Simulation summary

clean α-Al2O3(0001) slab, surface Al atom (bonded to 3 O, and to N of the adsorbate; 0.2 Å above the adsorbate-free surface's top heavy atom) beside intact adsorbed N2, coverage 0.73 per nm²
functional: PBEsol ΔSCF on r2SCAN+rVV10 geometries
ΔBE(Al 2p3/2) vs. the substrate peak: 0.39 eV

O(2×2)/Ru(0001) surface with hcp-site O at 1/4 ML coverage, Al atom (bonded to 3 C, and to O of the surface) of intact adsorbed AlEt3, coverage 0.99 per nm²
functional: PBEsol ΔSCF on r2SCAN+rVV10 geometries
remark: not checked against measurements
core-level Al 2p3/2 binding-energy shift (relative to Al bonded to 3 C in gaseous AlEt3, after adding the adsorbate-free surface's work function): -1.81 eV